MnFe2PtGe2 (P3m1) | GGA-PBEsol | net magnetization: 1.12 Bohr magnetons per atom
cubic calcium ruthenium trioxide (Pm-3m) | GGA-PBE (remark: not the ground state) | net magnetization: 0.41 Bohr magnetons per atom
Co2OS (P-4m2), ferromagnetic configuration | PBE+D2 | net magnetization: 0.47 Bohr magnetons per atom
Rb2CrW5O18 (Cmmm) | r2SCAN meta-GGA | net magnetization: 0.08 Bohr magnetons per atom
Fe9CoPd2 (P4/mmm) | AM05 | net magnetization: 2.23 Bohr magnetons per atom
LiAgV2F8 (Cmcm) | PBE+U | net magnetization: 0.33 Bohr magnetons per atom
W3Fe (R-3m) | GGA-PBE | net magnetization: 0.55 Bohr magnetons per atom
Sr2CoNi2F10 (C2/m) | r2SCAN meta-GGA | net magnetization: 0.00 Bohr magnetons per atom